PBEsol gives monoclinic strontium zinc tungstate (+1.5% uniaxial strain along [010], other dimensions held) (remark: doubtful) a mean electron effective mass of 1.82 electron masses.
r²SCAN gives barium strontium tantalum oxide (Ba3SrTa2O9) (space group P63/mmc, No. 194) (remark: doubtful) a mean electron effective mass of 1.27 electron masses.
revTPSS gives aluminum nitride (space group P63/mmc, No. 194) (+1.5% uniaxial strain along [11-20]) (remark: doubtful) a mean electron effective mass of 0.42 electron masses.
PBE+SOC gives KBiTi2O6 (space group Fm-3m) (at 2 GPa) (remark: doubtful) a mean electron effective mass of 0.34 electron masses.